{"formula": "Al2 As3 In2 N1", "sg": "Pm", "xc": "DFT (LDA)", "DOS near EF (about ±0.2 eV) [states/eV per atom]": 0.085}
{"formula": "In2 N7 Sc5", "sg": "C2/m", "case": "biaxially strained by +0.8% in the (010) plane", "xc": "DFT-PBEsol", "energy relative to the unstrained structure [meV atom⁻¹]": 1.908, "direction-averaged in-plane stress σip (positive for tension) [GPa]": 3.502}
{"formula": "Hf1 Pt1 Se3 Te1", "sg": "P3m1", "case": "biaxially strained by -2% in the (0001) plane", "xc": "PBE+D3(BJ)", "lattice parameter a [Å]": 3.716, "length of lattice vector c [Å]": 11.60, "density [g/cm³]": 8.839, "nearest-neighbor distance averaged over all atoms [Å]": 2.617, "d_min(Te–first shell) [Å]": 2.620, "maximum first-shell Te–neighbour separation r_max [Å]": 2.620}
{"formula": "Ca3SiS", "sg": "P3m1", "xc": "WC", "electron effective mass m* [m₀]": 0.41}